Relaxed structures from a DFT study of an O vacancy near the interface of SiO2 on Si(111)

They can include metastable forms and reference structures, such as a clean host or a free molecule. Learned potentials proposed many of the starting structures, and made any amorphous part.

A periodic cell (H12O169Si364, charge +1, net moment 1 μB), relaxed in HSE06:
545
Lattice="11.5491 13.3358 0 -11.5491 13.3358 0 -0.2515 0.7446 30.4363" pbc="T T T"
Si -2.019 3.63 0.621
Si -3.97 13.552 0.644
Si -2.009 16.946 0.553
Si -0.131 0.265 0.721
Si 1.964 3.496 0.731
Si 0.016 6.907 0.741
Si 3.758 6.956 0.744
Si -1.959 10.279 0.682
Si 5.59 10.323 0.716
Si -5.954 10.352 0.684
Si 7.608 13.536 0.709
Si -0.087 13.618 0.704
Si 1.982 16.787 0.742
Si 0.025 20.217 0.732
Si 3.743 20.263 0.737
Si -2.012 23.542 0.665
Si 1.834 23.603 0.723
Si -3.936 6.856 0.844
Si 1.844 10.278 0.755
Si -7.828 13.725 0.783
Si 3.766 13.704 0.834
Si 5.671 16.932 0.847
Si -3.927 20.206 0.87
Si -5.851 16.942 1.031
Si -3.963 9.178 1.334
Si -0.074 2.507 1.42
Si 7.562 9.164 1.418
Si -3.882 15.79 1.431
Si -0.077 15.846 1.429
Si 7.638 15.799 1.435
Si 1.896 5.747 1.494
Si -1.945 5.821 1.51
Si -0.067 9.142 1.506
Si -7.8 9.154 1.509
Si 9.531 12.431 1.482
Si -9.724 12.504 1.456
Si -5.905 12.539 1.502
Si -2.017 12.496 1.459
Si 1.842 12.51 1.494
Si 5.666 12.51 1.532
Si 1.897 19.049 1.494
Si -1.942 19.129 1.481
Si -0.075 22.459 1.476
Si 3.741 9.159 1.56
Si -5.886 19.183 1.602
Si 5.658 19.158 1.582
Si -7.752 15.833 1.791
Si 3.824 15.826 1.778
Si -3.939 9.161 3.741
Si -0.08 2.49 3.812
Si 7.602 9.155 3.803
Si -9.72 12.49 3.829
Si -2.008 12.489 3.821
Si 9.541 12.464 3.842
Si -3.898 15.799 3.81
Si -0.077 15.829 3.814
Si 7.641 15.805 3.818
Si -1.97 19.129 3.839
Si -0.086 22.469 3.832
Si -1.97 5.803 3.861
Si 1.869 5.782 3.857
Si -7.782 9.149 3.857
Si -0.079 9.14 3.854
Si 3.768 9.153 3.899
Si -5.873 12.502 3.856
Si 1.84 12.494 3.853
Si 5.688 12.491 3.884
Si 1.867 19.105 3.855
Si -5.87 19.17 3.931
Si 5.68 19.16 3.914
Si -7.783 15.811 4.074
Si 3.789 15.82 4.064
Si -3.915 4.7 4.61
Si -0.059 4.693 4.646
Si -2.023 8.046 4.599
Si 1.843 8.017 4.629
Si -5.84 8.063 4.626
Si -7.795 11.379 4.631
Si -3.935 11.368 4.59
Si -0.087 11.373 4.617
Si 7.616 11.361 4.63
Si -1.984 14.702 4.628
Si 9.558 14.696 4.61
Si -3.915 18.031 4.6
Si -0.063 18.027 4.65
Si 1.844 21.349 4.605
Si -2.018 21.366 4.602
Si -0.081 24.693 4.619
Si 3.774 4.719 4.727
Si 5.7 8.061 4.674
Si 3.757 11.382 4.66
Si -9.743 14.688 4.681
Si -5.812 14.702 4.675
Si 1.82 14.702 4.674
Si 5.739 14.697 4.692
Si 3.777 18.057 4.731
Si -3.915 4.706 6.967
Si -0.067 4.698 6.995
Si -2.012 8.04 6.97
Si 1.847 8.025 6.979
Si -5.841 8.055 6.983
Si 5.705 8.056 7.02
Si -7.787 11.375 6.991
Si -3.925 11.363 6.956
Si -0.086 11.371 6.974
Si 3.766 11.377 7.015
Si 7.626 11.362 6.988
Si -9.729 14.69 7.033
Si -5.827 14.696 7.017
Si -1.991 14.701 6.985
Si 1.828 14.698 7.028
Si 5.725 14.695 7.032
Si 9.552 14.699 6.975
Si -3.913 18.041 6.96
Si -0.068 18.036 6.997
Si -2.008 21.37 6.973
Si 1.848 21.362 6.961
Si -0.084 24.701 6.976
Si 3.775 4.713 7.054
Si 3.778 18.05 7.056
Si -0.1 0.238 7.798
Si -1.998 3.59 7.751
Si 1.846 3.587 7.792
Si -3.928 6.928 7.771
Si -0.079 6.929 7.758
Si 3.776 6.94 7.789
Si 1.831 10.249 7.756
Si -5.849 10.274 7.767
Si -2.004 10.26 7.766
Si 5.7 10.275 7.794
Si -7.774 13.597 7.786
Si -3.908 13.575 7.768
Si -0.091 13.578 7.799
Si 3.775 13.601 7.797
Si 7.643 13.577 7.783
Si -5.827 16.93 7.763
Si -1.999 16.928 7.754
Si 1.847 16.927 7.794
Si 5.723 16.931 7.77
Si -3.925 20.259 7.778
Si -0.073 20.266 7.759
Si 3.78 20.281 7.773
Si -1.999 23.589 7.774
Si 1.836 23.582 7.75
Si -1.998 3.596 10.1
Si 1.848 3.591 10.136
Si -3.928 6.931 10.136
Si -0.066 6.93 10.117
Si 3.778 6.929 10.13
Si 1.827 10.241 10.108
Si -5.846 10.27 10.124
Si -1.998 10.264 10.13
Si 5.703 10.271 10.146
Si -3.918 13.575 10.118
Si 7.632 13.577 10.131
Si -5.82 16.929 10.105
Si -1.998 16.935 10.101
Si 1.851 16.93 10.137
Si 5.73 16.93 10.111
Si -3.925 20.265 10.141
Si -0.062 20.269 10.118
Si 3.781 20.269 10.119
Si -1.995 23.597 10.138
Si 1.829 23.576 10.104
Si -7.774 13.598 10.151
Si -0.096 13.578 10.152
Si 3.776 13.601 10.16
Si 11.447 13.576 10.152
Si -0.089 2.479 10.886
Si -1.988 5.823 10.881
Si 1.86 5.814 10.914
Si -0.09 9.138 10.942
Si -7.782 9.157 10.875
Si -3.918 9.162 10.913
Si 3.764 9.154 10.882
Si -9.711 12.456 10.883
Si -5.841 12.483 10.931
Si 1.84 12.456 10.887
Si 5.708 12.486 10.942
Si -7.749 15.848 10.886
Si -3.902 15.799 10.88
Si -0.087 15.818 10.883
Si 7.647 15.801 10.889
Si 3.801 15.85 10.892
Si -5.856 19.139 10.912
Si 5.692 19.142 10.909
Si -1.983 19.161 10.885
Si 1.865 19.154 10.91
Si -3.916 22.495 10.921
Si -0.086 22.475 10.945
Si -2.022 12.474 10.959
Si 9.527 12.472 10.968
Si -0.083 2.484 13.227
Si -1.97 5.827 13.227
Si 3.759 9.151 13.219
Si -9.72 12.442 13.227
Si 1.832 12.441 13.228
Si -3.888 15.795 13.226
Si -0.08 15.821 13.222
Si 7.661 15.796 13.235
Si -7.734 15.877 13.231
Si 3.817 15.878 13.236
Si -1.967 19.166 13.229
Si 3.761 22.49 13.212
Si 1.874 5.813 13.273
Si -0.102 9.128 13.318
Si -3.912 9.165 13.272
Si -5.843 12.486 13.296
Si -2.046 12.483 13.33
Si 5.705 12.487 13.305
Si 9.502 12.483 13.339
Si -5.863 19.129 13.269
Si 5.686 19.13 13.268
Si 1.877 19.153 13.27
Si -3.912 22.501 13.28
Si -0.099 22.467 13.321
Si -9.662 14.705 13.835
Si 1.888 14.705 13.833
Si -3.887 4.694 13.932
Si -5.855 8.043 13.939
Si 5.694 8.041 13.943
Si -3.884 18.029 13.925
Si -0.056 4.7 14.02
Si 1.864 8.031 14.048
Si -7.781 11.358 14.018
Si 3.768 11.356 14.024
Si -5.832 14.74 14.013
Si 5.717 14.739 14.024
Si -0.053 18.038 14.014
Si 1.868 21.372 14.047
Si -2.039 8.007 14.122
Si -0.117 11.369 14.058
Si -1.974 14.722 14.101
Si 9.573 14.722 14.111
Si -2.035 21.347 14.127
Si -0.117 24.706 14.067
Si -3.958 11.352 14.181
Si 7.589 11.353 14.187
Si -7.78 18.062 14.18
Si 3.768 18.065 14.178
Si -9.62 14.683 16.118
Si 1.929 14.682 16.114
Si -3.857 17.995 16.237
Si 7.687 17.993 16.246
Si -5.861 8.044 16.253
Si 5.692 8.041 16.258
Si -0.023 4.712 16.366
Si 1.877 8.034 16.4
Si -7.81 11.345 16.362
Si 3.738 11.342 16.368
Si -0.171 11.363 16.411
Si 5.714 14.748 16.367
Si -5.834 14.753 16.354
Si -0.02 18.049 16.358
Si 1.879 21.376 16.4
Si -0.175 24.701 16.424
Si -2.078 7.939 16.514
Si -1.941 14.747 16.487
Si 9.606 14.746 16.499
Si -2.07 21.284 16.52
Si -3.997 11.33 16.6
Si 7.546 11.332 16.605
Si -7.777 18.072 16.625
Si 3.768 18.073 16.62
Si -7.746 13.586 17.018
Si 0.069 13.624 17.047
Si 3.798 13.583 17.022
Si 1.817 3.454 17.143
Si -4.109 6.79 17.15
Si 1.767 10.272 17.086
Si -11.479 13.627 17.058
Si -3.934 13.647 17.141
Si 1.814 16.789 17.138
Si -4.093 20.128 17.143
Si 1.768 23.614 17.091
Si -1.935 3.68 17.232
Si -0.043 6.926 17.165
Si 7.615 13.644 17.163
Si -5.746 16.983 17.152
Si -1.932 17.017 17.223
Si 5.793 16.98 17.152
Si -0.037 20.263 17.16
Si 3.854 7.055 17.302
Si -5.989 10.158 17.262
Si -2.048 10.157 17.284
Si 5.559 10.155 17.269
Si 3.853 20.392 17.298
Si -2.058 23.502 17.302
H -7.797 13.619 18.496
H 3.74 13.618 18.501
O -11.01 13.804 18.64
O 0.54 13.8 18.628
O 1.523 3.003 18.722
O -4.659 6.473 18.699
O 1.646 10.297 18.717
O 1.517 16.337 18.716
O -4.618 19.809 18.698
O 1.653 23.649 18.724
O -4.11 13.88 18.765
O 7.445 13.868 18.789
O -5.404 17.224 18.758
O 6.12 17.221 18.761
O -1.825 3.912 18.872
O 4.143 7.45 18.904
O -6.301 9.853 18.875
O -1.958 9.923 18.929
O 5.252 9.852 18.883
O -1.817 17.251 18.861
O 4.14 20.784 18.901
O -2.001 23.288 18.949
Si 0.173 6.819 19.495
Si -10.345 14.977 19.537
Si 1.193 14.974 19.529
Si 0.178 20.161 19.488
Si -4.971 18.519 19.639
Si 6.546 18.516 19.643
Si -7.004 8.733 19.841
Si 4.546 8.732 19.848
H 1.215 5.836 19.866
H 1.223 19.182 19.865
O -1.283 6.267 20.048
O -3.529 11.665 19.994
O -1.28 19.61 20.034
O 0.617 8.275 20.112
Si 1.621 9.558 20.141
O 8.003 11.687 20.093
Si -3.5 13.267 20.108
O 0.614 21.622 20.099
Si 1.624 22.897 20.142
Si -2.038 4.828 20.2
Si 8.034 13.292 20.157
O -8.995 14.443 20.246
O 2.538 14.442 20.248
Si -2.014 18.161 20.196
Si -2.619 10.378 20.329
O -2 13.794 20.322
O -3.629 4.926 20.447
O 9.532 13.829 20.377
Si -2.637 23.72 20.368
O 3.149 9.198 20.516
O -3.605 18.25 20.458
O 3.151 22.532 20.514
O 0.147 1.91 20.726
O 0.133 15.24 20.713
O -6.215 18.735 20.666
O 5.309 18.701 20.689
O -3.56 9.261 21.006
O -6.008 8.504 21.124
O 5.538 8.501 21.133
O -3.559 22.589 21.05
O 1.12 10.646 21.214
O 1.128 23.976 21.228
O -1.493 10.723 21.412
O -4.352 13.715 21.364
O 7.174 13.792 21.392
Si -0.908 14.227 21.419
Si 10.659 14.238 21.444
O -1.484 24.047 21.43
O -1.465 4.154 21.534
O -6.762 14.707 21.531
O 4.751 14.751 21.538
O -1.389 17.492 21.508
Si -8.357 14.799 21.675
Si 3.152 14.816 21.682
O -0.154 12.899 21.932
O -0.146 26.232 21.93
Si -4.818 9.179 22.015
Si 6.72 9.161 22.046
Si -0.115 11.289 22.005
Si -0.109 24.621 22.012
O -8.802 16.292 22.126
O 2.686 16.308 22.122
Si 5.185 18.834 22.295
Si -6.347 18.858 22.271
Si -5.478 14.208 22.357
Si 6.004 14.204 22.373
O 1.397 6.799 22.603
O -5.228 10.633 22.602
O 6.314 10.622 22.617
O -1.543 15.108 22.626
O 1.401 20.184 22.583
O -4.909 6.063 22.695
O 10.075 15.121 22.683
O -4.908 19.43 22.702
O 3.955 6.45 22.761
O -8.884 13.772 22.82
O 2.647 13.786 22.832
O 3.945 19.771 22.779
Si -1.092 3.36 22.865
Si -1.134 16.67 22.857
H 0.604 20.571 22.945
H 0.63 7.239 22.968
O -6.421 17.444 23.049
O 5.095 17.431 23.107
O 0.452 3.516 23.194
O -4.851 15.389 23.248
O -5.911 13.02 23.335
O 5.545 12.969 23.277
O 0.397 16.743 23.287
O -4.378 8.401 23.389
O 6.583 15.317 23.375
O -4.426 21.743 23.443
Si 2.007 3.403 23.499
O 0.014 10.832 23.537
Si 1.968 16.726 23.519
Si 2.572 6.34 23.616
Si 2.545 19.685 23.613
O 0.013 24.185 23.553
Si -5.488 11.578 23.882
Si 6.025 11.57 23.881
Si -4.503 6.912 23.986
Si -4.526 20.241 24.027
O 2.496 4.802 24.078
Si -5.529 16.581 24.073
Si 5.988 16.583 24.141
O -1.916 17.338 24.085
O 2.416 18.151 24.064
O -1.808 4.007 24.16
Si -9.283 14.04 24.368
Si 2.283 14.049 24.394
O -3.125 6.314 24.647
O -10.807 13.589 24.618
O -9.25 15.626 24.631
O 2.375 15.638 24.644
O 0.769 13.602 24.668
O -3.143 19.653 24.657
O 4.826 11.049 24.82
O -6.73 11.074 24.778
O -4.369 17.387 24.835
O 7.236 17.373 24.76
O -4.201 11.718 24.868
O 7.315 11.795 24.859
H -1.681 13.137 24.912
H 9.843 13.098 24.881
Si -2.914 4.745 25.031
O 2.385 7.145 25.02
Si 0.72 10.582 24.952
O 2.301 10.882 24.954
O 5.812 20.06 25.032
O 2.362 20.487 25.019
Si 0.725 23.905 24.959
O 2.304 24.193 24.958
Si -2.931 18.08 25.063
O -5.75 20.027 25.086
O -6.526 16.001 25.208
O 0.589 9.02 25.292
O -8.275 13.246 25.341
O 3.321 13.251 25.34
O 0.559 22.352 25.302
O 5.104 16.155 25.426
Si -8.002 11.668 25.57
Si 3.545 11.669 25.586
Si -0.414 13.074 25.637
Si -0.424 26.38 25.576
O 0.008 11.549 26.031
O 0.02 24.892 26.039
Si 1.483 7.944 26.094
Si 1.449 21.264 26.099
Si 7.552 11.981 26.444
Si -4.014 11.952 26.46
O -2.539 4.543 26.622
O -2.444 17.95 26.598
Si -5.891 19.524 26.624
Si 5.73 19.724 26.61
O 7.642 13.562 26.848
Si -6.61 16.435 26.756
O -2.608 11.295 26.922
O 8.941 11.283 26.882
O -4.065 13.515 26.851
O 11.035 14.001 26.893
Si 5.262 16.659 26.949
O -6.053 17.946 26.865
O 0.358 7.136 26.965
O -0.512 13.966 26.966
O 5.824 18.163 26.975
O 0.328 20.444 26.955
O -4.527 7.155 27.154
O 2.476 8.608 27.187
O -7.778 11.471 27.162
O 3.763 11.475 27.182
O 4.345 20.197 27.244
O 2.425 21.935 27.206
O 4.354 6.811 27.308
O -5.182 11.203 27.257
O 6.362 11.364 27.304
O -4.517 20.029 27.27
O -8.116 16.347 27.376
O -5.707 15.43 27.641
O 6.411 15.772 27.688
O 3.873 16.547 27.721
O -0.903 9.38 27.801
O -3.122 15.746 27.776
O -0.636 16.464 27.83
O -0.95 22.665 27.802
O -0.497 3.221 27.859
Si -2.014 3.829 27.934
Si -4.307 14.689 27.933
O 1.628 15.204 27.877
Si -2.151 17.015 27.888
O -2.08 7.048 28.03
Si 3.773 8.118 28.022
O 4.914 9.254 27.966
Si -6.542 10.853 28.009
Si 5.015 10.859 28.007
Si 7.491 14.657 28.001
Si 0.037 15.01 28.048
O 9.002 15.472 27.967
Si 3.718 21.44 28.04
O -3.54 22.458 27.965
Si -2.31 23.514 28.03
Si -0.847 1.641 28.07
Si -0.639 7.794 28.068
O -6.714 9.256 28.083
Si -2.207 10.295 28.121
O -2.08 20.329 28.12
Si -0.653 21.081 28.083
Si -3.561 7.655 28.307
O -3.435 9.259 28.348
Si -3.598 20.866 28.256
Si 2.772 15.951 28.73
Si -8.238 16.405 28.996
O -2.361 17.731 29.331
O -2.381 4.428 29.357
O -4.31 14.12 29.441
H -7.018 17.123 29.445
O -2.253 24.291 29.445
O -0.501 1.022 29.475
O -0.031 7.592 29.54
O 3.401 7.767 29.54
O -2.02 11.137 29.478
O 5.061 11.322 29.542
O -6.474 11.4 29.516
O 7.364 14.088 29.478
O -0.328 14.404 29.496
O 0.014 20.924 29.536
O 3.353 20.99 29.532
O 2.026 3.917 29.55
O -8.227 14.888 29.609
O 2.09 17.155 29.593
O -4.224 7.184 29.683
H 1.621 10.994 29.7
O 3.496 14.832 29.658
O -4.256 20.671 29.695
H 1.6 24.331 29.667
H 5.28 17.678 29.802
